Relaxed structures from a DFT study of HfCp(NMe2)3 adsorbed on θ-TaN(0001), with a full layer of NH in the places of the next N

They can include metastable forms and reference structures, such as a clean host or a free molecule. Learned potentials proposed many of the starting structures, and made any amorphous part.

A slab (C11H35HfN51Ta48), relaxed in vdW-DF2 with the first 36 atoms held:
146
Lattice="10.427 0 0 -5.2135 9.03 0 0 0 35.9555" pbc="T T F"
Ta 0 0 5.136
Ta 5.214 0 5.136
Ta 2.606 1.505 5.136
Ta 7.82 1.505 5.136
Ta 0 3.01 5.136
Ta 5.214 3.01 5.136
Ta -2.606 4.515 5.136
Ta 2.606 4.515 5.136
Ta 0 6.02 5.136
Ta 5.213 6.02 5.136
Ta -2.606 7.525 5.136
Ta 2.606 7.525 5.136
N 3.475 0 6.616
N 8.689 0 6.616
N 0.869 1.505 6.616
N 6.083 1.505 6.616
N -1.738 3.01 6.616
N 3.475 3.01 6.616
N 0.869 4.515 6.616
N 6.083 4.515 6.616
N -1.738 6.02 6.616
N 3.475 6.02 6.616
N -4.345 7.525 6.616
N 0.869 7.525 6.616
Ta 0 0 8.095
Ta 5.214 0 8.095
Ta 2.606 1.505 8.095
Ta 7.82 1.505 8.095
Ta 0 3.01 8.095
Ta 5.214 3.01 8.095
Ta -2.606 4.515 8.095
Ta 2.606 4.515 8.095
Ta 0 6.02 8.095
Ta 5.213 6.02 8.095
Ta -2.606 7.525 8.095
Ta 2.606 7.525 8.095
N 3.475 -0.001 9.566
N 8.689 -0.001 9.566
N 0.869 1.504 9.566
N 6.082 1.504 9.566
N -1.738 3.01 9.566
N 3.475 3.009 9.566
N 0.868 4.514 9.566
N 6.082 4.515 9.566
N -1.738 6.02 9.566
N 3.475 6.019 9.566
N -4.345 7.524 9.566
N 0.868 7.525 9.566
Ta 5.212 -0.001 11.065
Ta 2.606 1.504 11.065
Ta 7.82 1.504 11.063
Ta 0 3.009 11.065
Ta 5.212 3.009 11.064
Ta 2.606 4.514 11.064
Ta 7.819 4.514 11.064
Ta -0.001 6.019 11.064
Ta 5.213 6.019 11.066
Ta -2.608 7.524 11.066
Ta 2.606 7.524 11.064
Ta -5.214 9.029 11.065
N 0.869 1.504 12.508
N 6.082 1.505 12.506
N -1.738 3.01 12.506
N 3.475 3.009 12.506
N 0.868 4.514 12.506
N 6.082 4.514 12.508
N -1.739 6.02 12.506
N 3.475 6.02 12.506
N 0.867 7.525 12.506
N 6.081 7.523 12.509
N -1.738 9.028 12.508
N 3.476 9.029 12.505
Ta 5.212 0 14.015
Ta 2.608 1.501 14.011
Ta 7.822 1.504 14.002
Ta -0.001 3.008 14.016
Ta 5.21 3.01 14.01
Ta -2.606 4.515 14.007
Ta 2.605 4.514 14.005
Ta -0.002 6.019 14.008
Ta 5.212 6.016 14.017
Ta -2.609 7.523 14.013
Ta 2.604 7.524 14.006
Ta -5.213 9.028 14.012
N 3.475 -0.001 15.266
N 0.873 1.506 15.262
N 6.09 1.51 15.254
N 3.471 3.014 15.259
N 8.683 3.009 15.258
N 0.872 4.52 15.26
N 6.09 4.509 15.26
N -1.736 6.02 15.261
N 3.467 6.022 15.257
N -4.345 7.526 15.267
N 0.869 7.524 15.262
N 3.472 9.029 15.254
H 8.678 0 16.269
H 0.898 1.505 16.279
H 6.132 1.539 16.267
H 3.446 3.047 16.275
H 8.641 2.995 16.275
H 0.88 4.54 16.277
H 6.138 4.481 16.275
H -1.731 6.016 16.278
H 3.441 6.032 16.272
H -4.337 7.541 16.284
H 0.859 7.505 16.28
H -1.74 9.019 16.284
H 4.965 5.706 17.678
H 9.915 0.87 17.798
H 4.458 1.887 17.813
H -0.059 3.234 17.794
H 6.432 0.086 18.015
H -3.148 6.365 18.175
H 4.284 4.232 18.372
C 4.909 5.097 18.59
C 4.907 1.548 18.734
C 5.951 0.589 18.841
C 9.446 0.966 18.788
C -0.53 3.327 18.782
H 8.7 0.178 18.885
H -0.94 4.335 18.858
N 8.849 2.301 18.972
N 6.253 4.695 19.044
C -3.334 5.909 19.16
H 4.399 5.707 19.355
H -0.192 0.778 19.535
H 0.266 3.228 19.539
H -2.372 5.683 19.621
Hf 6.983 2.857 19.757
H -3.828 6.669 19.786
C 4.557 1.967 20.052
C 6.253 0.417 20.223
H 3.793 2.686 20.308
H 1.785 8.784 20.636
C 5.385 1.265 20.973
N 7.69 3.564 21.586
H -0.998 2.361 21.681
H 6.064 4.888 21.89
H 5.356 1.352 22.048
C -1.596 3.006 22.327
C 6.9 4.458 22.446
H -0.945 3.806 22.711
H -2.911 5.288 22.825
H 8.505 2.411 23.196
H 6.491 3.93 23.323
